| compound | symmetry | system | functional | remark | result |
|---|---|---|---|---|---|
| Ag | #225 | S on an interstitial site at the 90° (edge) 1/2⟨110⟩ dislocation, b = 1/2⟨110⟩, line direction ⟨112⟩, slip plane (111), defect spacing of 9.9 Å along the line | PBEsol | - | S nearest-neighbour distance at the dislocation core 2.37 Å; Löwdin Q(S), core site -0.72 e; core-centre distance of the minimum-energy site 4.8 Å; excess Voronoi volume of its most stable site in the clean dislocation core 4.3 % |
| InP | #216 | S_P at the In-core Lomer edge dislocation, Burgers vector 1/2⟨110⟩, line along ⟨110⟩, glide plane (001), core structure: 5/7 ring, one defect per 16.7 Å of line | r2SCAN | the crystal between the cell's cores is strongly sheared | nearest-neighbor distance of S at the dislocation core, charge state +1 2.52 Å; Löwdin atomic charge of S at the dislocation core (defect charge state +1) -0.26 e; separation between the most favourable binding site and the centre of the dislocation core in charge state +1 3.9 Å; excess Voronoi cell volume in the defect-free core at its preferred segregation site (charge state +1) -5.5 % |